SnCuMg(110) surface (space group F-43m), 6.5 Å film by DFT (PBEsol) (remark: doubtful) => density of states within about 0.2 eV of the Fermi level 0.417 states/eV per atom
SnSi2CGe2(100) surface (space group Imm2), 7.2 Å film by DFT (PBEsol) => density of states within about 0.2 eV of the Fermi level 0.273 states/eV per atom
PtTe (space group R-3m), two-dimensional (2D) nanosheet, 3 layers by r2SCAN+rVV10 => density of states within about 0.2 eV of the Fermi level 0.462 states/eV per atom
ZrGa2-type Al2Ti(010) surface, 6.0 Å film by DFT (PBEsol) => density of states within about 0.2 eV of the Fermi level 0.426 states/eV per atom
6R-TaS2 (space group R3m) by r2SCAN+D3(BJ)-ATM+SOC => density of states within about 0.2 eV of the Fermi level 0.514 states/eV per atom
MoZrHf2C4(010) surface (space group C2/m), 4.9 Å film by DFT (PBE) => density of states within about 0.2 eV of the Fermi level 0.472 states/eV per atom
PbZnPdRu(110) surface (space group P4mm), 4.6 Å film by r2SCAN+SOC (remark: doubtful) => density of states within about 0.2 eV of the Fermi level 0.420 states/eV per atom
C54 TiGe2(010) surface (space group Fddd), 10.8 Å film by r2SCAN meta-GGA => density of states within about 0.2 eV of the Fermi level 0.466 states/eV per atom
PdCoAs(100) surface (space group Pnma), 13.0 Å film by DFT (PBE) => density of states within about 0.2 eV of the Fermi level 0.640 states/eV per atom
TiTa3(010) surface (space group Cmmm), 4.7 Å film by DFT (PBE) => density of states within about 0.2 eV of the Fermi level 1.831 states/eV per atom
MnP-type NiSi(100) surface, 10.2 Å film by DFT (PBEsol) => density of states within about 0.2 eV of the Fermi level 0.432 states/eV per atom
NaCl-type InTe(110) surface, 20.0 Å film by DFT (PBE) => density of states within about 0.2 eV of the Fermi level 0.522 states/eV per atom
Ti2HfC3(10-10) surface (space group P-3m1), 10.9 Å film by DFT (PBE) => density of states within about 0.2 eV of the Fermi level 0.481 states/eV per atom
HfTiS2Se2 (space group P2/m), sheet, 3 layers by PBE+D3(BJ) (remark: doubtful) => density of states within about 0.2 eV of the Fermi level 0.108 states/eV per atom
PtHfSi2 (space group Pmn2_1) by revPBE => density of states within about 0.2 eV of the Fermi level 0.302 states/eV per atom
Pt3Co2Rh(101) surface (space group P4/mmm), 10.6 Å film by DFT (PBE) => density of states within about 0.2 eV of the Fermi level 1.397 states/eV per atom, spin polarisation near the Fermi level -30.16 %, largest spin moment on one atom 2.057 μB
AlAg4(10-11) surface (space group R-3m), 5.0 Å film by r2SCAN meta-GGA => density of states within about 0.2 eV of the Fermi level 0.294 states/eV per atom
TiZrN2 (space group P4/mmm) by optB86b-vdW => density of states within about 0.2 eV of the Fermi level 0.424 states/eV per atom, mean Fermi velocity 7.171 10⁵ m/s
RhSi (space group P21/c), (010) surface, 6.9 Å film by DFT-LDA => density of states within about 0.2 eV of the Fermi level 0.317 states/eV per atom
Fe3Mn2(010) surface (space group Fmmm), 5.9 Å film by DFT (PBEsol) (remark: doubtful) => density of states within about 0.2 eV of the Fermi level 1.476 states/eV per atom, spin polarisation near the Fermi level 10.07 %, largest spin moment on one atom 2.307 μB
NbTa2C3(100) surface (space group C2/m), 20.0 Å film by DFT (PBEsol) => density of states within about 0.2 eV of the Fermi level 0.281 states/eV per atom
SnNi2Sc2(100) surface (space group P4/mbm), 10.7 Å film by r2SCAN meta-GGA => density of states within about 0.2 eV of the Fermi level 0.516 states/eV per atom
MoFeAs2(100) surface (space group Pmn2_1), 10.0 Å film by DFT (PBE) => density of states within about 0.2 eV of the Fermi level 0.725 states/eV per atom, spin polarisation near the Fermi level -30.79 %, largest spin moment on one atom 2.251 μB
InC (space group P63/mmc), (0001) surface, 10.0 Å film by revPBE+D3(BJ) => density of states within about 0.2 eV of the Fermi level 0.476 states/eV per atom